DFT results

NiAs-type MgSe
functional: r2SCAN meta-GGA
average volume per atom: 21 A^3/atom

PdVSi [Pnma, #62]
functional: MACE-MPA-0 (machine-learned potential)
average volume per atom: 14 A^3/atom

SnGe₄Si₇ [P3m1, #156]
functional: GFN1-xTB (tight binding)
average volume per atom: 23 A^3/atom

Zn₃Mg₂S₂Te₃ [R3m, #160]
functional: DFT (PBEsol)
average volume per atom: 26 A^3/atom

Co5Mo3 [P4/mmm]
functional: EAM (force field)
remark: not the ground state; doubtful: it relaxed to a cell whose proportions differ from the given one's by over 8%
average volume per atom: 13 A^3/atom

Pt₂NiCo [P-6m2, #187]
functional: EAM (force field)
average volume per atom: 13 A^3/atom

SnMoS4 [P2/m]
functional: DFT-LDA
average volume per atom: 19 A^3/atom

RuCaSrBaO₆ [F-43m, #216]
functional: HSE06 hybrid DFT
remark: not the ground state
average volume per atom: 14 A^3/atom

Cd₃Hg₂Se₄Te [Imm2, #44], +1% biaxial strain in the (100) plane
functional: SOGGA11
average volume per atom: 34 A^3/atom

Ga₃Al₅P₄As₄ [Cm, #8]
functional: HSE06 hybrid DFT
average volume per atom: 22 A^3/atom

Cu₄AgDy [F-43m, #216], -1% biaxial strain in the (111) plane
functional: PET-OMat-S (machine-learned potential)
average volume per atom: 15 A^3/atom

SnPb₂S₂Te [I4/mmm, #139]
functional: rMS-RPBEl
average volume per atom: 29 A^3/atom

Nb₂C [P-3m1, #164]
functional: MS-PBEl
average volume per atom: 14 A^3/atom

Al₄Cu₂Fe [R3m, #160], R3m order with 75% unlike pairs
functional: DFT (PBEsol)
average volume per atom: 14 A^3/atom

C₁₈H₁₀Te₄ [P-1, #2]
functional: HSE06+D3(BJ)
average volume per atom: 13 A^3/atom

HfSc₃N₄ [Cmmm, #65]
functional: DFT (PBEsol)
average volume per atom: 11 A^3/atom